cubic scandium sesquioxide, O monovacancy paired with the H interstitial, charge -1, atom: Sc with 1 H at 2.01 Å and 5 O at 2.08 to 2.23 Å, 2.0 Å from the defect
functional: PBEsol ΔSCF on r²SCAN geometries
remark: such values missed their lab check, which had only other elements
core-level Sc 2p binding-energy shift (relative to the same site in the perfect crystal): -1.69 eV
core-level Sc 2p binding-energy shift (relative to the mean over Sc's sites in the perfect crystal): -1.71 eV

m-hafnium(IV) oxide, Sc at the Hf position paired with the Cu interstitial, charge +2, atom: Sc with 7 O at 2.04 to 2.30 Å and 1 Cu at 2.55 Å, part of the defect
functional: HSE06 ΔSCF on r²SCAN geometries
remark: such values missed their lab check, which had only other elements
core-level Sc 2p binding-energy shift (relative to Sc on Hf's site at charge -1): 0.67 eV